{"formula": "Al5As3Se3", "sg": "Pmm2", "case": "pressurized to 2 GPa", "xc": "mBJ", "remark": "doubtful", "mean electron effective mass [electron masses]": 0.37}
{"formula": "CaRbSbCl6", "sg": "P312", "xc": "PBEsol", "mean electron effective mass [electron masses]": 1.19}
{"formula": "HgRb2Se2", "sg": "C2/m", "case": "lattice parameters set to Cs2HgSe2 values", "xc": "optPBE-vdW", "remark": "doubtful: a control may not isolate what it is meant to, or may not be quite as described", "mean electron effective mass [electron masses]": 0.35}
{"formula": "Cs2Cu2Cd2Se3S", "sg": "Cm", "case": "+1.5% uniaxial strain along [100]", "xc": "r2SCAN", "mean electron effective mass [electron masses]": 0.32}
{"formula": "Li2SiSe2S", "sg": "Cmc21", "xc": "r2SCAN+rVV10", "mean electron effective mass [electron masses]": 0.55}
{"formula": "Ga2Y2Sc3N7", "sg": "R3m", "case": "pressurized to 12 GPa", "xc": "r2SCAN", "mean electron effective mass [electron masses]": 0.37}
{"formula": "WS2", "sg": "P-6m2", "case": "pressurized to 4.5 GPa", "xc": "rev-vdW-DF2", "mean electron effective mass [electron masses]": 0.53}
{"formula": "Ti4Te3SeH4I4", "sg": "R3m", "xc": "r2SCAN+rVV10", "mean electron effective mass [electron masses]": 0.96}
{"formula": "Cs2RbLaF6", "sg": "Fm-3m", "xc": "PBEsol", "mean electron effective mass [electron masses]": 0.49}
{"formula": "ScCsS2", "sg": "P63/mmc", "case": "pressurized to 0.5 GPa", "xc": "r2SCAN+SOC", "mean electron effective mass [electron masses]": 0.57}
{"formula": "PtSn2S3Se3", "sg": "P3m1", "xc": "LDA", "mean electron effective mass [electron masses]": 0.40}
{"formula": "AuNa4I2Cl", "sg": "P-1", "xc": "r2SCAN", "mean electron effective mass [electron masses]": 0.37}